Computed values

β-Si3N4(0001) covered with NH2 (6.0 nm⁻²) and NH (6.0 nm⁻²), band of the N-C stretch of CH3 bonded to N (the 3rd highest in wavenumber of 3 such; 2 modes per cell) at the reacting site after the step N-H* + Hf(NEtMe)4 → N-Hf(NEtMe)3* + HNEtMe, supercell cross-section 1.5 nm²; PBEsol (remark: not checked against measurements; the product may have lower forms; rough, from few k-points); per-cell infrared absorption intensity summed over x and y in the surface plane 270 km/mol
silicon (001) (clean, 2x1 reconstruction), band of the bend of SiH bonded to three Si (2 modes per cell) at the reacting site after the step BH3(g) → BH2* + H* (at neighbouring atoms of two dimers in one row (bare Si and bare Ge)), supercell cross-section 2.4 nm²; r2SCAN+rVV10 (remark: not checked against measurements; this method's intensities are noisy on Si and Ge, and weak ones by twofold or more; the product may have lower forms); IR intensity per cell with the field normal to the surface 0.0 km/mol
α-cristobalite SiO2(101) with 4.9 single silanols per nm², band of the Hf-O stretch of OH bonded to Hf (mixed with the motion of the slab's own bonds; the highest in wavenumber of 3 such; one mode per cell) at the reacting site before the step Hf-O-H* + ZrCl4 → Hf-O-ZrCl3* + HCl (earlier: HfCl4 binds at O-H and loses Cl as HCl, then H2O replaces the grafted group's Cl with OH, releasing HCl (three times)), 1.6 nm² cell; PBEsol (remark: not checked against measurements; less sure, as it couples to atoms that were held; rough, from few k-points); per-cell infrared absorption intensity summed over x and y in the surface plane 32 km/mol